First-principles data

We ran PBEsol on NbMn [Cmmm] and found that its electronic DOS in a window of about ±0.2 eV centered on the Fermi energy is 1.107 states/eV per atom, its average electron speed at the Fermi level is 3.885 10⁵ m/s, its spin polarization around the Fermi energy is 34.43 % and its maximum local spin moment is 0.724 μB.